Calculated properties

r2SCAN with a full core hole gives a random O atom in amorphous In-Zn oxide (In:Zn = 5:1) (defect-free) (remark: such values missed their lab check; a learned potential made the glass) a centroid of the O K-edge absorption (over 528 to 548 eV, with 1 eV broadening, calibrated to ZnO's measured peak, mean over the 3 sites where it's bonded to 2 In and 2 Zn) of 538.36 eV, a centroid of the O K-edge absorption (over 528 to 548 eV, with 1 eV broadening, calibrated to ZnO's measured peak, mean over the 17 sites where it's bonded to 3 In) of 538.26 eV, a centroid of the O K-edge absorption (over 528 to 548 eV, with 1 eV broadening, calibrated to ZnO's measured peak, mean over the 16 sites where it's bonded to 3 In and 1 Zn) of 538.32 eV and a centroid of the O K-edge absorption (over 528 to 548 eV, with 1 eV broadening, calibrated to ZnO's measured peak, mean over the 18 sites where it's bonded to 4 In) of 538.20 eV.
harmonic transition-state theory on rev-vdW-DF2 gives the reaction Ni(tmeda)Cl* + Al(CH3)3Cl* → Ni(tmeda)(CH3)Cl* + Al(CH3)2Cl* on Al/Ni-terminated NiAl(110) (tmeda: tetramethylethylenediamine) (remark: this method missed its lab check on barriers; a lower minimum lies just before the saddle; only an estimate, as no saddle converged; further bonds break past the saddle) a log10 of the forward rate constant in s⁻¹ (200 °C, per site at unit coverages) of 3.1, a log10 of the forward rate constant in s⁻¹ (300 °C, per site at unit coverages) of 4.7 and a log10 of the forward rate constant in s⁻¹ (400 °C, per site at unit coverages) of 5.9.
hybrid DFT (HSE06) gives Ag on Zn's site next to a vacancy of Zn in wurtzite ZnO in P63mc (in its lowest form at each charge) (remark: not checked against measurements) a transition level above the valence band top at a hydrostatic volume change of -1.5% (-1/-2) of 1.265 eV, a transition level above the valence band top at a hydrostatic volume change of +1.5% (-1/-2) of 1.161 eV, a transition level above the valence band top at -2% biaxial strain in the (001) plane (-1/-2) of 1.289 eV, a transition level above the valence band top at +2% biaxial strain in the (001) plane (-1/-2) of 1.140 eV, a transition level above the valence band top at -1% strain under uniaxial stress along [100] in the most favourable orientation (-1/-2) of 1.215 eV and a transition level above the valence band top at +1% strain under uniaxial stress along [100] in the most favourable orientation (-1/-2) of 1.203 eV.
HSE06 ΔSCF on r2SCAN+rVV10 geometries predicts that an F atom (in F2S, which has no bond to the surface; bonded to S; one of 2 alike) of reacted SF4 (split into F2S (with no bond to the surface) and 2 × F (on Si)) on Si(100)-(2×1) with every dimer capped by one OH and one H, the OH groups aligned on one side of the row (surface coverage 0.85 nm⁻²) (remark: its lab check passed, but had no case like this; the surface is metastable, as it has a lower form; other products may be lower; less sure, as electrons probably drifted into a level that the hole pulls down; a charge-transfer final state, so the main line may lie higher) has a core-level F 1s binding energy (from the vacuum level of the adsorbate-free surface, calibrated to one measured line) of 691.63 eV.
TASK gives interstitial-type O defect near the boundary of non-crystalline Al2O3 on non-crystalline InGaZnO4 (6.0 Å deep into amorphous InGaZnO4 (interface 2), Q = +2 bonded to 2 O, Q = -2 bonded to 1 Ga + 3 In + 1 Zn) (remark: one site in one model; one charge is only metastable; the glass itself may hold the carrier; includes a wider rearrangement of the stack; not converged with the cell's size; the same calculation in HSE06 missed its lab check) a transition level above valence band of amorphous InGaZnO4 (+2/+1) of -0.10 eV.
r2SCAN+rVV10 predicts that vacancy-compensated Sr-doped Hf0.5Zr0.5O2 in the antipolar Pbca structure, 6.25% Sr on cation sites, 3.12% V_O on O sites (lattice-matched to the polar phase's (111) plane under -2% biaxial strain, own minimum-energy orientation, cation disorder from a single Hf15Zr15Sr2O62 SQS) (remark: not checked against measurements) has an energy relative to the polar Pca21 film of -31.2 meV per formula unit.
HSE06 on r2SCAN geometries predicts that a Ga atom (bonded to 4 O; to 5 O without the defect; 2.52 Å from the defect) at an O vacancy (charge +2; the missing O was bonded to 2 Ga and 2 Zn; nearest metals Ga at 1.7 Å, Zn at 2.1 Å, Ga at 2.5 Å, Zn at 2.7 Å and Ga at 3.1 Å) in InGaZnO4 in a low-density amorphous state at 4.75 g/cm³ (remark: such values missed their lab check; a learned potential made the glass; includes a lasting rearrangement of the glass) has a quadrupole coupling C_Q of ⁷¹Ga of -8.7 MHz.
r2SCAN on HSE06 geometries gives the Ca-Cu pair (Ca_Al–Cu_i) in corundum (aluminum oxide) (charge -1, spin 1/2, about C3 symmetry, nucleus: O with 3 Al at 1.78 to 1.85 Å and 1 Ca at 2.47 Å, 1.78 Å from the atom with the most spin, mean of 3 alike) (remark: this charge is never the stable one; in a test radical the isotropic part was over 25% off the all-electron value) an isotropic ¹⁷O hyperfine coupling a of -36.4 MHz and an axial ¹⁷O hyperfine coupling b (A∥ = a + 2b) of -3.09 MHz.
rev-vdW-DF2 gives the dissociation of adsorbed RuF5 into adsorbed RuF4 and F on C2H5-precovered Ru(0001) (4.9 C2H5 per nm²) (1.02 nm² of surface per periodic cell) (remark: this method missed its lab check on clean surfaces' barriers; the layer has a lower arrangement that the search missed; the search may have missed a lower arrangement of the layer; further bonds break past the saddle) an energy of the transition state less that on the clean surface, both relative to the gas of 0.00 eV.
DFT (PBEsol) gives the band of the N-C stretch of CH3 bonded to N (mixed with the C-C stretch of CH3 bonded to C; the 3rd highest in wavenumber of 3 such; 2 modes per cell) at the reacting site after the step N-H* + Hf(NEtMe)4 → N-Hf(NEtMe)3* + HNEtMe on NH2/H-terminated AlN(10-10) (one NH2 on each surface Al, one H on each surface N) (cell covering 0.9 square nanometres) (remark: the product may have lower forms) a mean length of the stretching bonds of 1.454 Å.
LAK on r2SCAN geometries gives an O atom (bonded to 2 Ga at 1.83 to 1.86 Å) in amorphous Ga-Zn-O with Ga:Zn = 2:1 (pristine, quenched model 6) (remark: such values missed their lab check; a learned potential made the glass) a quadrupole coupling C_Q of ¹⁷O of -3.59 MHz.
r2SCAN+rVV10//rev-vdW-DF2 predicts that CH3O(ads) on Rh(211) with an initial EtCp coverage of 1.7 per nm² (1.78 nm² of surface per periodic cell) (remark: the same calculation in rev-vdW-DF2 missed its lab check on clean surfaces; the slab's lower magnetic state isn't used; the clean surface's cell may differ in width) has a change in adsorption energy from the clean surface (positive if weaker) of 0.01 eV.
r2SCAN+rVV10 predicts that the TiN/o-Hf0.5Zr0.5O2/TiN stack in short circuit ((001)-oriented Pca2_1 film, Ti-terminated (111) electrodes) (8 cation planes thick, ordered alloy, rock-salt TiN strained to fit the film, abrupt single-domain model, polarization counted from cubic fluorite, with Ta in place of all the outermost cations and 1/2 O added for each outermost cation at its top interface, polarized away from the top interface, planes counted from the interface that the polarization points away from) (remark: not checked against measurements; the film became distorted at an interface) has a mean cation Bader charge in cation plane 7 of 2.54 e and a mean cation Bader charge in cation plane 8 of 1.97 e.
RPBE//r2SCAN+rVV10 gives a neutral Te atom on Si's site in 2×1-reconstructed clean Si(001) surface at +1.5% biaxial in-plane strain (cell cross-section 2.44 nm² parallel to the surface) (remark: r2SCAN+rVV10 missed its lab check; its electronic state is in doubt; may include the trapping of the dopant's carrier) a segregation energy from the ninth atomic layer to the third atomic layer (between the dimer rows) (negative if favourable) of -0.75 eV, a segregation energy from the ninth atomic layer to the third atomic layer (under a dimer row) (negative if favourable) of -0.69 eV and a segregation energy from the ninth atomic layer to the fourth atomic layer (between the dimer rows) (negative if favourable) of -0.65 eV.
DFT (r2SCAN) gives a-In-Mg-O (In:Mg = 5:1) containing an H_i defect (mean across samples) (remark: a learned potential made the glass; not checked against measurements; the RPA puts such levels lower in energy; some of its traps are shallow in r2SCAN, and may ionise in a larger cell) a transition level below conduction band (+1/-1, between each charge's most stable site) of -1.08 eV.
a mean-field microkinetic model on optB88-vdW//rev-vdW-DF2 (worse than guessing on published processes) predicts that thermal ALD of Cu on Cu(111) from Cu(hfac)2, then CH3CH(CH3)OH (doses: 10 Pa for 2 s then 100 Pa for 10 s, with 5 s purges, hfac: hexafluoroacetylacetonate) (remark: this model missed its lab check; the precursor already loosens a ligand as it lands; the model has no sink for the precursor's carbon, so any that stays limits growth; no growth of Cu, with solid C favoured; that may be false, as this functional puts deposition too far uphill) has a net Cu growth per cycle (200 °C) of 0.00 atoms/nm², a net Cu growth per cycle (300 °C) of 0.00 atoms/nm² and a net Cu growth per cycle (400 °C) of 0.00 atoms/nm².
DFT (r2SCAN) predicts that W diffusion via vacancies in Ag (elemental silver) in Fm-3m (replacing silver, with a silver-site vacancy as its partner) (remark: not checked against measurements) has a migration barrier (in all three dimensions) of 1.09 eV, a top of the highest hop in which the guest moves (above the lowest guest-vacancy pair) of 1.09 eV and a solute-vacancy binding energy (positive if they attract) of 0.02 eV.
B2GP-PLYP-D3(BJ)//ωB97X-D3(BJ) predicts that the gas-phase ion-pair formation e⁻ + TaO(OH)(OtBu)2 → TaO(OtBu)2⁺ + OH⁻ + e⁻ (remark: not checked against measurements) has a thermochemical threshold energy at 0 K of 10.56 eV.
HSE06 on r2SCAN geometries predicts that an O atom (bonded to 2 In and 2 Zn; 3.00 Å from the defect) at an O vacancy (charge +2; the missing O was bonded to 1 In and 3 Zn; nearest metals Zn at 2.1 Å, Zn at 2.3 Å, In at 2.6 Å, Zn at 2.9 Å and Zn at 2.9 Å) in amorphous In-Zn-O with In:Zn = 1:2 (remark: such values missed their lab check; a learned potential made the glass; the sign means little, as η is near 1) has a quadrupole coupling C_Q of ¹⁷O of 2.73 MHz.
rev-vdW-DF2//r2SCAN+rVV10 predicts that the reaction YCl2* + F* → YFCl2(g) at the added Y atom (originally bonded to 6 F) on YF3(010) with a single YF3 unit added (simulation cell with a 1.66 nm² cross-section parallel to the surface) (remark: not checked against measurements) has a desorption energy of the etch product of 2.70 eV.
rev-vdW-DF2 predicts that a bilayer of boron phosphide on WSSe (S-W-Se from the bottom) midway between AbA Bc and AbA Ca stacking (sites lettered from the bottom, anions in capitals, strained to a common lattice) (remark: not checked against measurements) has an electrostatic potential step (vacuum above minus below) of 824.2 mV.
r2SCAN+rVV10//rev-vdW-DF2 predicts that solid Ba(C14H23)2(thf) (C14H23 has SMILES CC(C)c1cc(C(C)C)c(C(C)C)[cH-]1) (hypothetical molecular crystal, C2/c, primitive cell containing 2 f.u., structure prototype: the Sr analog) (remark: the same calculation in rev-vdW-DF2 missed its lab check on differences between like compounds) has a sublimation enthalpy at 298 K of 186.9 kJ/mol.
DFT (r2SCAN) predicts that an O atom (bonded to 2 In and 2 Zn; to 2 In, 1 Ga and 2 Zn without the defect; 2.66 Å from the defect) at an O vacancy (charge +2; the missing O was bonded to 2 In and 2 Zn; nearest metals Zn at 2.2 Å, In at 2.5 Å, Zn at 2.6 Å, In at 2.7 Å and Zn at 3.6 Å) in amorphous oxide with a metal composition of In:Ga:Zn = 3:1:1 (remark: such values missed their lab check; a learned potential made the glass) has a quadrupole coupling C_Q of ¹⁷O of -1.67 MHz and a field-gradient asymmetry η of 0.70.
DFT (r2SCAN) gives an In atom (bonded to 6 O; 2.66 Å from the defect) at interstitial H (charge -1; as a hydroxyl; nearest metals Ga at 2.5 Å, In at 2.7 Å, Ga at 2.9 Å, In at 2.9 Å and Ga at 3.1 Å) in amorphous oxide with a metal composition of In:Ga:Zn = 2:3:1 (remark: such values missed their lab check, which had only other elements; a learned potential made the glass; metals trap two of the electrons, and in HSE06 such forms are almost never as stable as charge +1) a quadrupole coupling C_Q of ¹¹⁵In of -184 MHz and a field-gradient asymmetry η of 0.60.